Simulation summary

| Formula | Space group | System | Functional | Result |
|---|---|---|---|---|
| Cr<sub>15</sub>CsMo<sub>2</sub>Nb<sub>18</sub>Si<sub>8</sub>Te<sub>2</sub>V<sub>12</sub> | P-6m2, hexagonal | - | r2SCAN | magnetic moment 0.00 μ_B/atom |
| OsSeS | P213 | (110) surface | r2SCAN | surface energy γ 1.56 J/m2 |
| AlAuO<sub>5</sub>Y<sub>2</sub> | P-6m2, hexagonal | - | r2SCAN, averaged at 300 K, over all directions | average effective mass of holes 1.19 m_e |
| Cd<sub>2</sub>GeTe<sub>4</sub> | P-42m, tetragonal | (110) facet | r2SCAN+rVV10 | surface energy γ 0.46 J/m2 |
| Ir<sub>7</sub>Ni<sub>2</sub>Rh<sub>3</sub>W<sub>4</sub> | Pm, monoclinic | (001) facet, NSP calculation | r2SCAN | surface energy γ 2.72 J/m2 |
| Ir3S8 | R-3 | - | r2SCAN | bulk modulus K 124 GPa |
| CrFe<sub>3</sub>N<sub>4</sub> | P-4m2, tetragonal | single copper impurity atom | r2SCAN | copper heat of solution 1.24 eV; Cu dissolution enthalpy under solute-saturated conditions 1.24 eV; volume change per Cu solute atom -0.9 Å³; heat of solution at saturation minus that from the element 0.00 eV |
| N<sub>3</sub>O<sub>2</sub>Zr<sub>4</sub> | R-3m, rhombohedral | - | r2SCAN | modulus of rigidity 86 GPa; Young's modulus E 220 GPa |
| CdGeIn<sub>2</sub>N<sub>4</sub> | I-42m, tetragonal | - | HSE06 | cell volume per atom 14.2 A^3/atom |
| Mg2ZnP3H3 | C2 | - | HSE06 | cell volume per atom 17.5 A^3/atom |
| CdSn4Te5 | R-3m | - | r2SCAN+rVV10 | cell volume per atom 30.8 A^3/atom |
| CdHg<sub>4</sub>Te<sub>5</sub> | P3m1, trigonal | - | r2SCAN+rVV10 | calculated density 7.42 g/cm³; energy relative to competing phases 8 meV atom⁻¹; energy of cohesion 1.91 eV per atom |